Within r2SCAN on HSE06 geometries, Ge substituting for La paired with F substituting for O in hexagonal lanthanum sesquioxide [No. 164] (charge +1, spin 1/2, on the O site with 6 La at a mean 2.73 Å, about Cs symmetry, nucleus: La with 6 O at 2.33 to 2.69 Å and 1 F at 2.69 Å, 3.97 Å from the atom with the most spin, mean of 2 alike) (remark: this charge is never the stable one; the isotropic part lacks core polarization) is found to have a ¹³⁹La isotropic hyperfine coupling constant of 15.4 MHz and an anisotropic ¹³⁹La hyperfine coupling constant b (A∥ = a + 2b) of 1.79 MHz.
Within r2SCAN on HSE06 geometries, La on Hf's site next to Nb on Hf's site in monoclinic HfO2 [P21/c] (charge -1, spin 1/2, about C1 symmetry, nucleus: La with 7 O at 2.25 to 2.44 Å, part of the defect, 3.34 Å from the atom with the most spin) (remark: hardly checked against measurements for such a metal; the isotropic part lacks core polarization) is found to have a ¹³⁹La isotropic hyperfine coupling constant of -0.15 MHz and an anisotropic ¹³⁹La hyperfine coupling constant b (A∥ = a + 2b) of 0.46 MHz.
W substituting for Hf paired with La substituting for Zr in ordered Hf$_{0.5}$Zr$_{0.5}$O$_2$ [No. 7] (polar orthorhombic phase, Hf and Zr in alternate (001) planes, charge -1, spin 1, about C1 symmetry, nucleus: La with 8 O at 2.24 to 2.90 Å, part of the defect, 3.76 Å from the atom with the most spin) was studied in DD-PBE0 on HSE06 geometries (remark: hardly checked against measurements for such a metal; the isotropic part lacks core polarization), where its ¹³⁹La isotropic hyperfine coupling constant equals -0.47 MHz and its anisotropic ¹³⁹La hyperfine coupling constant b (A∥ = a + 2b) equals -0.60 MHz.